Task: estimate the PBEsol result for the band of the antisymmetric Si-O stretch of O bonded to two Si (one mode per cell) at the reacting site after the step O-H* + SiMe3(NEt2) → O-SiMe2(NEt2)* + CH4 on α-cristobalite SiO<sub>2</sub>(101) slab bearing 4.9 single silanols (≡Si-OH) per square nanometer of surface (1.6 nm² cell) (remark: not checked against measurements; the product may have lower forms).
Answer: absolute IR intensity A per cell (E-field perpendicular to the surface) 280 km/mol